Calculated properties

Calculations on a B interstitial defect in scandium trialuminide (Al3Sc) in Pm-3m (p(B2H6) = p(H2) = 1 bar, assuming no compound formation) with PBEsol on rescaled r²SCAN geometries (remark: not checked against measurements; beyond the dilute limit, so only a formal value) yield a log10 of the boron solubility (atoms per host atom) at 800 °C of -1.8. Calculations on interstitial B in Ru in P63/mmc (under 1 bar each of B2H6 and H2, if no compound forms) with RPBE on rescaled r²SCAN geometries (remark: the same calculation in r2SCAN missed its lab check on heats of solution) yield a log10 of the boron solubility (atoms per host atom) at 100 °C of -5.7. With PBEsol on rescaled r²SCAN geometries, we obtain for a B interstitial defect in molybdenum (Mo) in Im-3m (p(B2H6) = p(H2) = 1 bar, assuming no compound formation) (remark: the same calculation in r2SCAN missed its lab check on heats of solution) a log10 of the boron solubility (atoms per host atom) at 100 °C of -15.4 and a log10 of the boron solubility (atoms per host atom) at 400 °C of -6.1. With PBEsol on rescaled r²SCAN geometries, we obtain for a B interstitial defect in titanium monosilicide (TiSi) in Pnma (p(B2H6) = p(H2) = 1 bar, assuming no compound formation) (remark: not checked against measurements) a log10 of the boron solubility (atoms per host atom) at 100 °C of -10.9 and a log10 of the boron solubility (atoms per host atom) at 400 °C of -3.9. With PBEsol on rescaled RPBE geometries, we obtain for a B interstitial defect in cobalt (Co) in Fm-3m (ferromagnetic state, in equilibrium with 1 bar B2H6 and 1 bar H2, in the absence of compound formation) (remark: the same calculation in RPBE missed its lab check on heats of solution; beyond the dilute limit, so only a formal value) a log10 of the boron solubility (atoms per host atom) at 100 °C of 4.3, a log10 of the boron solubility (atoms per host atom) at 400 °C of 4.6 and a log10 of the boron solubility (atoms per host atom) at 800 °C of 4.9. With PBEsol on rescaled r²SCAN geometries, we obtain for a B interstitial defect in titanium trialuminide (TiAl3) in I4/mmm (p(B2H6) = p(H2) = 1 bar, assuming no compound formation) (remark: not checked against measurements; beyond the dilute limit, so only a formal value) a log10 of the boron solubility (atoms per host atom) at 400 °C of -1.2 and a log10 of the boron solubility (atoms per host atom) at 800 °C of 1.3. With r²SCAN+rVV10 on rescaled r²SCAN geometries, we obtain for a B interstitial defect in copper dialuminide (CuAl2) in I4/mcm (p(B2H6) = p(H2) = 1 bar, assuming no compound formation) (remark: not checked against measurements) a log10 of the boron solubility (atoms per host atom) at 100 °C of -7.3.